{"formula": "orthorhombic ordered Ta₀.₅Nb₀.₅C", "sg": "Pmm2, no. 25", "xc": "MACE-MPA-0 (machine-learned potential)", "G_VRH [GPa]": 87.63, "E_Hill [GPa]": 240.7, "Poisson's ratio (Voigt–Reuss–Hill average)": 0.373, "polycrystalline longitudinal elastic wave velocity vl [km/s]": 6.409, "polycrystalline shear wave velocity [km/s]": 2.884, "Debye temperature from elastic wave velocities [K]": 426.1}
{"formula": "rhombohedral AlBiO₆Sc₂", "sg": "R3, no. 146", "case": "+2% [0001] uniaxial strain, lateral dimensions fixed", "xc": "WC", "theoretical smallest direct gap [eV]": 2.571}
{"formula": "Ti2CSi", "sg": "Pmmn", "xc": "PET-OMat-S (machine-learned potential)", "cell volume per atom [A^3/atom]": 13.3}
{"formula": "monoclinic As₄LiNaSn₄", "sg": "P2/m, no. 10", "case": "(001) plane strained biaxially by +1.6%", "xc": "DFT-r2SCAN", "longest As–neighbour distance in the first coordination sphere [Å]": 3.033, "lattice strain perpendicular to the (001) planes [%]": -1.317}